First-principles data

isolated neutral Ag–Re atom pair, lowest electronic state found, head-on collision, by centre-of-mass energy by scalar-relativistic PBE0 (remark: not checked against measurements; lacks spin-orbit coupling, which matters here) => distance of closest approach (at 1 eV) 2.114 Å, distance of closest approach (at 3 eV) 1.972 Å, distance of closest approach (at 10 eV) 1.742 Å, distance of closest approach (at 30 eV) 1.484 Å, distance of closest approach (at 100 eV) 1.203 Å
isolated neutral Si–La atom pair, lowest electronic state found, head-on collision, by centre-of-mass energy by scalar-relativistic CCSD(T) (remark: not checked against measurements; less sure, as one determinant describes the pair poorly) => distance of closest approach (at 1 eV) 1.929 Å, distance of closest approach (at 3 eV) 1.835 Å, distance of closest approach (at 10 eV) 1.648 Å, distance of closest approach (at 30 eV) 1.415 Å
isolated neutral Y–Pb atom pair, lowest electronic state found, head-on collision, by centre-of-mass energy by scalar-relativistic MP2 (remark: not checked against measurements; lacks spin-orbit coupling, which matters here) => distance of closest approach (at 1 eV) 2.205 Å, distance of closest approach (at 3 eV) 2.067 Å, distance of closest approach (at 10 eV) 1.840 Å, distance of closest approach (at 30 eV) 1.576 Å, distance of closest approach (at 100 eV) 1.261 Å
an isolated pair of neutral Sc and Sr atoms, lowest electronic state found, head-on collision, by centre-of-mass energy by scalar-relativistic MP2 (remark: not checked against measurements; less sure, as one determinant describes the pair poorly) => distance of closest approach (at 1 eV) 2.724 Å, distance of closest approach (at 3 eV) 2.258 Å
isolated neutral Fe–In atom pair, lowest electronic state found, head-on collision, by centre-of-mass energy by scalar-relativistic Hartree-Fock (remark: not checked against measurements) => distance of closest approach (at 1 eV) 2.335 Å, distance of closest approach (at 3 eV) 2.053 Å, distance of closest approach (at 10 eV) 1.714 Å, distance of closest approach (at 30 eV) 1.419 Å, distance of closest approach (at 100 eV) 1.112 Å, distance of closest approach (at 300 eV) 0.847 Å
isolated neutral K–As atom pair, lowest electronic state found, head-on collision, by centre-of-mass energy by scalar-relativistic CCSD(T) (remark: not checked against measurements) => distance of closest approach (at 1 eV) 2.239 Å, distance of closest approach (at 3 eV) 1.972 Å, distance of closest approach (at 10 eV) 1.618 Å, distance of closest approach (at 30 eV) 1.327 Å, distance of closest approach (at 100 eV) 1.031 Å, distance of closest approach (at 300 eV) 0.762 Å
isolated neutral Si–Mo atom pair, lowest electronic state found, head-on collision, by centre-of-mass energy by scalar-relativistic ωB97M-V (remark: not checked against measurements) => distance of closest approach (at 1 eV) 1.744 Å, distance of closest approach (at 3 eV) 1.656 Å, distance of closest approach (at 10 eV) 1.485 Å, distance of closest approach (at 30 eV) 1.271 Å, distance of closest approach (at 100 eV) 1.009 Å, distance of closest approach (at 300 eV) 0.760 Å
isolated neutral Ba–Ta atom pair, lowest electronic state found, head-on collision, by centre-of-mass energy by scalar-relativistic Hartree-Fock (remark: not checked against measurements; lacks spin-orbit coupling, which matters here) => distance of closest approach (at 1 eV) 2.432 Å, distance of closest approach (at 3 eV) 2.194 Å, distance of closest approach (at 10 eV) 1.889 Å, distance of closest approach (at 30 eV) 1.606 Å, distance of closest approach (at 100 eV) 1.293 Å
an isolated pair of neutral Y and Pt atoms, lowest electronic state found, head-on collision, by centre-of-mass energy by scalar-relativistic r2SCAN (remark: not checked against measurements) => distance of closest approach (at 300 eV) 0.953 Å, distance of closest approach (at 1000 eV) 0.716 Å, distance of closest approach (at 3000 eV) 0.524 Å
homonuclear pair of neutral oxygen atoms in isolation, lowest electronic state found, head-on collision, by centre-of-mass energy by scalar-relativistic LDA (remark: not checked against measurements) => distance of closest approach (at 1 eV) 0.893 Å, distance of closest approach (at 3 eV) 0.870 Å, distance of closest approach (at 10 eV) 0.811 Å, distance of closest approach (at 100 eV) 0.565 Å, distance of closest approach (at 300 eV) 0.4137 Å, distance of closest approach (at 1000 eV) 0.2487 Å
isolated neutral In–Ba atom pair, lowest electronic state found, head-on collision, by centre-of-mass energy by scalar-relativistic r2SCAN (remark: not checked against measurements) => distance of closest approach (at 1000 eV) 0.738 Å, distance of closest approach (at 3000 eV) 0.532 Å
isolated neutral O–Os atom pair, lowest electronic state found, head-on collision, by centre-of-mass energy by scalar-relativistic LDA (remark: not checked against measurements) => distance of closest approach (at 300 eV) 0.677 Å, distance of closest approach (at 1000 eV) 0.4819 Å, distance of closest approach (at 3000 eV) 0.3276 Å
isolated neutral Xe–Ba atom pair, lowest electronic state found, head-on collision, by centre-of-mass energy by scalar-relativistic CCSD(T) (remark: not checked against measurements) => distance of closest approach (at 1 eV) 2.932 Å, distance of closest approach (at 3 eV) 2.559 Å, distance of closest approach (at 10 eV) 2.158 Å, distance of closest approach (at 30 eV) 1.794 Å, distance of closest approach (at 100 eV) 1.396 Å, distance of closest approach (at 300 eV) 1.054 Å
an isolated pair of neutral Si and Xe atoms, lowest electronic state found, head-on collision, by centre-of-mass energy by scalar-relativistic CCSD(T) (remark: not checked against measurements) => distance of closest approach (at 1000 eV) 0.566 Å
an isolated pair of neutral Ca and Sr atoms, lowest electronic state found, head-on collision, by centre-of-mass energy by scalar-relativistic Hartree-Fock (remark: not checked against measurements) => distance of closest approach (at 1000 eV) 0.557 Å, distance of closest approach (at 3000 eV) 0.3822 Å
isolated neutral Au–Hg atom pair, lowest electronic state found, head-on collision, by centre-of-mass energy by scalar-relativistic r2SCAN (remark: not checked against measurements) => distance of closest approach (at 1 eV) 2.148 Å, distance of closest approach (at 3 eV) 2.023 Å, distance of closest approach (at 10 eV) 1.819 Å, distance of closest approach (at 30 eV) 1.590 Å, distance of closest approach (at 100 eV) 1.310 Å, distance of closest approach (at 300 eV) 1.053 Å
isolated neutral Ag–Sb atom pair, lowest electronic state found, head-on collision, by centre-of-mass energy by scalar-relativistic Hartree-Fock (remark: not checked against measurements) => distance of closest approach (at 1 eV) 2.217 Å, distance of closest approach (at 3 eV) 2.038 Å, distance of closest approach (at 10 eV) 1.778 Å, distance of closest approach (at 30 eV) 1.519 Å, distance of closest approach (at 100 eV) 1.238 Å, distance of closest approach (at 300 eV) 0.983 Å
isolated neutral H–Cd atom pair, lowest electronic state found, head-on collision, by centre-of-mass energy by scalar-relativistic CCSD(T) (remark: not checked against measurements) => distance of closest approach (at 1 eV) 1.301 Å, distance of closest approach (at 3 eV) 1.169 Å, distance of closest approach (at 10 eV) 0.958 Å, distance of closest approach (at 30 eV) 0.737 Å, distance of closest approach (at 100 eV) 0.517 Å, distance of closest approach (at 300 eV) 0.3502 Å
isolated neutral Mg–Nb atom pair, lowest electronic state found, head-on collision, by centre-of-mass energy by scalar-relativistic Hartree-Fock (remark: not checked against measurements) => distance of closest approach (at 1000 eV) 0.500 Å, distance of closest approach (at 3000 eV) 0.3279 Å
isolated neutral Tc–Cd atom pair, lowest electronic state found, head-on collision, by centre-of-mass energy by scalar-relativistic PBE0 (remark: not checked against measurements) => distance of closest approach (at 1 eV) 2.221 Å, distance of closest approach (at 3 eV) 2.031 Å, distance of closest approach (at 10 eV) 1.763 Å, distance of closest approach (at 30 eV) 1.493 Å, distance of closest approach (at 100 eV) 1.184 Å, distance of closest approach (at 300 eV) 0.931 Å
isolated neutral Sr–Tl atom pair, lowest electronic state found, head-on collision, by centre-of-mass energy by scalar-relativistic MP2 (remark: not checked against measurements; lacks spin-orbit coupling, which matters here) => distance of closest approach (at 1 eV) 2.531 Å, distance of closest approach (at 3 eV) 2.252 Å, distance of closest approach (at 10 eV) 1.907 Å, distance of closest approach (at 30 eV) 1.581 Å, distance of closest approach (at 100 eV) 1.247 Å
an isolated pair of neutral C and Ta atoms, lowest electronic state found, head-on collision, by centre-of-mass energy by scalar-relativistic Hartree-Fock (remark: not checked against measurements) => distance of closest approach (at 300 eV) 0.639 Å, distance of closest approach (at 1000 eV) 0.4375 Å, distance of closest approach (at 3000 eV) 0.2902 Å
isolated neutral Rh–Pb atom pair, lowest electronic state found, head-on collision, by centre-of-mass energy by scalar-relativistic Hartree-Fock (remark: not checked against measurements; lacks spin-orbit coupling, which matters here) => distance of closest approach (at 1 eV) 2.279 Å, distance of closest approach (at 3 eV) 2.085 Å, distance of closest approach (at 10 eV) 1.824 Å, distance of closest approach (at 30 eV) 1.569 Å, distance of closest approach (at 100 eV) 1.273 Å, distance of closest approach (at 300 eV) 1.010 Å
isolated neutral K–Hg atom pair, lowest electronic state found, head-on collision, by centre-of-mass energy by scalar-relativistic r2SCAN (remark: not checked against measurements) => distance of closest approach (at 1 eV) 2.528 Å, distance of closest approach (at 3 eV) 2.188 Å, distance of closest approach (at 10 eV) 1.780 Å, distance of closest approach (at 30 eV) 1.449 Å, distance of closest approach (at 100 eV) 1.128 Å, distance of closest approach (at 300 eV) 0.871 Å
an isolated pair of neutral Cl and Tc atoms, lowest electronic state found, head-on collision, by centre-of-mass energy by scalar-relativistic PBE0 (remark: not checked against measurements) => distance of closest approach (at 1000 eV) 0.550 Å, distance of closest approach (at 3000 eV) 0.3766 Å
isolated neutral O–Fe atom pair, lowest electronic state found, head-on collision, by centre-of-mass energy by scalar-relativistic Hartree-Fock (remark: not checked against measurements) => distance of closest approach (at 3000 eV) 0.2336 Å
isolated neutral Se–W atom pair, lowest electronic state found, head-on collision, by centre-of-mass energy by scalar-relativistic LDA (remark: not checked against measurements) => distance of closest approach (at 1000 eV) 0.672 Å, distance of closest approach (at 3000 eV) 0.498 Å
an isolated pair of neutral Ag and Ta atoms, lowest electronic state found, head-on collision, by centre-of-mass energy by scalar-relativistic PBE0 (remark: not checked against measurements; lacks spin-orbit coupling, which matters here) => distance of closest approach (at 1 eV) 2.058 Å, distance of closest approach (at 3 eV) 1.926 Å, distance of closest approach (at 10 eV) 1.700 Å, distance of closest approach (at 30 eV) 1.459 Å, distance of closest approach (at 100 eV) 1.191 Å
isolated neutral Cr–Ga atom pair, lowest electronic state found, head-on collision, by centre-of-mass energy by scalar-relativistic PBE0 (remark: not checked against measurements) => distance of closest approach (at 1 eV) 1.955 Å, distance of closest approach (at 3 eV) 1.783 Å, distance of closest approach (at 10 eV) 1.526 Å, distance of closest approach (at 30 eV) 1.265 Å, distance of closest approach (at 100 eV) 0.991 Å, distance of closest approach (at 300 eV) 0.749 Å
isolated neutral Rb–I atom pair, lowest electronic state found, head-on collision, by centre-of-mass energy by scalar-relativistic Hartree-Fock (remark: not checked against measurements) => distance of closest approach (at 1000 eV) 0.700 Å, distance of closest approach (at 3000 eV) 0.4905 Å
an isolated pair of neutral Ti and Xe atoms, lowest electronic state found, head-on collision, by centre-of-mass energy by scalar-relativistic CCSD(T) (remark: not checked against measurements) => distance of closest approach (at 1 eV) 2.563 Å, distance of closest approach (at 30 eV) 1.505 Å, distance of closest approach (at 100 eV) 1.164 Å, distance of closest approach (at 300 eV) 0.881 Å, distance of closest approach (at 1000 eV) 0.616 Å, distance of closest approach (at 3000 eV) 0.4308 Å
an isolated pair of neutral Nb and Ru atoms, lowest electronic state found, head-on collision, by centre-of-mass energy by scalar-relativistic ωB97M-V (remark: not checked against measurements) => distance of closest approach (at 1 eV) 1.610 Å, distance of closest approach (at 3 eV) 1.565 Å, distance of closest approach (at 10 eV) 1.465 Å, distance of closest approach (at 30 eV) 1.316 Å, distance of closest approach (at 100 eV) 1.106 Å, distance of closest approach (at 300 eV) 0.902 Å